Computed values

compound & case & method & remark & result \\
\hline
bare α-Al2O3(1-102) & ordered monolayer of the carboxylic acid C11H5F17O2 (R-COOH → RCOO* + H*, R = 1H,1H,2H,2H-perfluorodecyl, H* on a surface anion) & rev-vdW-DF2 & this kind of calculation missed its lab check & energetically most favorable coverage on a per-molecule basis (out of 2.05, 2.74 and 3.08) 2.05 molecules/nm² \\
pristine (110) facet of Cu & ordered monolayer of the thiol C6H6S (R-SH → RS* + ½ H2, R = phenyl) & optB88-vdW on rev-vdW-DF2 geometries & this kind of calculation missed its lab check; without the metal adatoms that real thiolates bind; at one density or more, a ring has leant over, and binds through its carbons & energetically most favorable coverage on a per-molecule basis (out of 3.19, 3.72 and 4.46) 3.19 molecules/nm² \\
pristine (0001) facet of Co & ordered monolayer of the alcohol C10H5F17O (R-OH → RO* + ½ H2, R = 1H,1H,2H,2H-perfluorodecyl) & BEEF-vdW on rev-vdW-DF2 geometries & this kind of calculation missed its lab check & energetically most favorable coverage on a per-molecule basis (out of 2.72, 3.17 and 3.81) 3.81 molecules/nm² \\
clean TiN(100) & ordered monolayer of the thiol C11H22S (R-SH → RS* + ½ H2, R = undec-10-enyl) & BEEF-vdW on rev-vdW-DF2 geometries & this kind of calculation missed its lab check & energetically most favorable coverage on a per-molecule basis (out of 3.2, 3.74 and 4.48) 3.20 molecules/nm² \\